DFT results

orthorhombic Ag$_2$CdGeS$_4$ [#33] | phonons at Γ and the response to a field (r2SCAN) | static permittivity, as AMSET was given it 9.2 | polar phonon's effective energy 29 meV
SrTe2 [I4/mcm] | phonons at Γ and the response to a field (r2SCAN+rVV10) | static permittivity, as AMSET was given it 12.0 | polar phonon's effective energy 18 meV